Task: estimate the HSE (33% exchange) defect energies with mass action result for CdTe with 20% ZnTe, doped with 10^17.6 cm⁻³ As, grown at 520 °C with anion share 0.2 (remark: in holes, at the solubility limit).
Answer: base-10 logarithm of the doping limit per cm³ 17.66